N_O point defect close to the interface of amorphous HfO2 on amorphous In2O3, 5.5 Å into the a-In2O3 from interface 1 | HSE (remark: one site in one model; a metastable level; the glass itself may hold the carrier; includes a wider rearrangement of the stack; a lower state of another sort isn't counted; an unsure charge correction; this method missed its lab check) | defect level (+6/+5) above EV of a-In2O3 1.07 eV